Calculated properties

## LuTaO4 (Cmmm)
HSE06@PBE results
calculated band gap: 4.64 eV